Q: What does r2SCAN+DMFT at 600 K with a fixed double counting, paramagnetic, with an assumed rate for phonons give for L12 FePt3 (Pm-3m) (remark: with mostly assumed scattering)?
A: The ρ(T = 600 K) calculated within DMFT is 44 μΩ cm and the DMFT Seebeck coefficient at 600 K is 13.8 uV/K.

Q: What does r2SCAN+DMFT at 600 K with a fixed double counting, paramagnetic, with an assumed rate for phonons give for half-Heusler MnNiSb (F-43m)?
A: The ρ(T = 600 K) calculated within DMFT is 195 μΩ cm and the DMFT thermopower in the paramagnetic state at 600 K is 15 uV/K.

Task: estimate the r2SCAN+DMFT at 600 K with a fixed double counting, paramagnetic, with an assumed rate for phonons result for hexagonal MnNiGe (P6₃/mmc).
Answer: ρ(T = 600 K) calculated within DMFT 199 μΩ cm and DMFT thermopower in the paramagnetic state at 600 K 5 uV/K

Q: What does r2SCAN+DMFT at 600 K with a fixed double counting, paramagnetic, with an assumed rate for phonons give for Fe5Ga2Si (P4/mmm) (double counting: fixed, bands: r2scan, kelvin: 600)?
A: The ρ(T = 600 K) calculated within DMFT is 137 μΩ cm.

Task: estimate the r2SCAN+DMFT at 600 K with a fixed double counting, paramagnetic, with an assumed rate for phonons result for C14 Laves phase ThMn₂.
Answer: ρ(T = 600 K) calculated within DMFT 126 μΩ cm and DMFT thermopower in the paramagnetic state at 600 K 7 uV/K

Task: estimate the r2SCAN+DMFT at 600 K with a fixed double counting, paramagnetic, with an assumed rate for phonons result for MnBe₂ (P6₃/mmc).
Answer: ρ(T = 600 K) calculated within DMFT 108 μΩ cm

Q: What does r2SCAN+DMFT at 600 K with a fixed double counting, paramagnetic, with an assumed rate for phonons give for ScMn₂ (Cmcm)?
A: The ρ(T = 600 K) calculated within DMFT is 124 μΩ cm.

Q: What does r2SCAN+DMFT at 600 K with a fixed double counting, paramagnetic, with an assumed rate for phonons give for MnFe2Co3 (P4/mmm)?
A: The ρ(T = 600 K) calculated within DMFT is 101.2 μΩ cm and the DMFT thermopower in the paramagnetic state at 600 K is 8 uV/K.

Task: estimate the r2SCAN+DMFT at 600 K with a fixed double counting, paramagnetic, with an assumed rate for phonons result for Mn₃Fe₁₃ (Amm2).
Answer: ρ(T = 600 K) calculated within DMFT 74 μΩ cm and DMFT thermopower in the paramagnetic state at 600 K -1 uV/K

Task: estimate the r2SCAN+DMFT at 600 K with a fixed double counting, paramagnetic, with an assumed rate for phonons result for τ-Hf₂Co₂₁B₆.
Answer: ρ(T = 600 K) calculated within DMFT 86 μΩ cm and DMFT thermopower in the paramagnetic state at 600 K 1 uV/K

Q: What does r2SCAN+DMFT at 600 K with a fixed double counting, paramagnetic, with an assumed rate for phonons give for Fe5Al6 (Immm)?
A: The ρ(T = 600 K) calculated within DMFT is 139 μΩ cm and the DMFT Seebeck coefficient at 600 K is -11.7 uV/K.

Q: What does r2SCAN+DMFT at 600 K with a fixed double counting, paramagnetic, with an assumed rate for phonons give for D023 MnPd₃ (remark: with mostly assumed scattering)?
A: The ρ(T = 600 K) calculated within DMFT is 59 μΩ cm and the DMFT Seebeck coefficient at 600 K is 6.7 uV/K.